Simulation summary

We ran r2SCAN+rVV10 on a TlPb₂BiSe₄(110) slab (space group P4/mmm) and found that its specific surface energy is 0.3 J/m^2.

When an Ag₂CdSiSeS₃(111) slab (space group Cm) is calculated with r2SCAN meta-GGA, the specific surface energy is 0.4 J/m^2.

We ran r2SCAN+rVV10 on Y₂Sc₃P₃ (space group C2/m) and found that its formation energy is -1.2 eV atom⁻¹.

When AgSbTe₃ (space group C2/m) is calculated with HSE06+D3, the magnetization M is 0.0 μB/atom.

We ran r2SCAN+rVV10 on AuSnBO₄ (space group P1) and found that its theoretical density is 7.75 g/cm3, its energy relative to competing phases is 88 meV atom⁻¹, its energy of cohesion is 5.26 eV atom⁻¹ and its electronic density of states at the Fermi level N(E_F) is 0.06 per eV per atom.

When RhOSe (space group P3̄) is calculated with r2SCAN+rVV10 (remark: the magnetic order is undecided), the magnetization M is 0.1 μB/atom.

We ran r2SCAN+U on BaLaMnF₇ (space group P2₁/c) and found that its atomic volume is 15 Å³/atom.

We ran r2SCAN meta-GGA on BiFe₂SbO₆ (space group Cmc2₁) and found that its G is 41 GPa and its modulus of elasticity in tension is 103 GPa.

We ran DFT (PBEsol) on ordered Co₂Ge₀.₅Si₀.₅ (space group Pna2₁) and found that its bulk modulus B is 230 GPa.

We ran r2SCAN meta-GGA on MnFe (space group P4/mmm) and found that its bulk modulus B is 123 GPa.

We ran r2SCAN+rVV10 on MgZrTe₃ (space group C2/m) and found that its atomic volume is 32 Å³/atom.

When GaNbO2F4 (space group C2) (no spin) is calculated with r2SCAN+U+rVV10, the atomic volume is 12 Å³/atom.

We ran r2SCAN meta-GGA on SrCu3SbO5 (space group C2/m) and found that its calculated E_g (direct) is 0.19 eV.

We ran r2SCAN meta-GGA on Y3Rh2Ge (space group Cmcm) and found that its energy relative to competing phases is 56 meV atom⁻¹ and its electronic density of states at the Fermi level N(E_F) is 0.61 per eV per atom.

When ZrTi₂C (space group R3̄m) is calculated with r2SCAN meta-GGA, the theoretical density is 5.27 g/cm3, the energy relative to competing phases is 51 meV atom⁻¹, the energy of cohesion is 6.18 eV atom⁻¹ and the electronic density of states at the Fermi level N(E_F) is 0.58 per eV per atom.

When Ni₂ZrS₄ (space group I4₁/a) is calculated with r2SCAN+rVV10, the magnetization M is 0.0 μB/atom.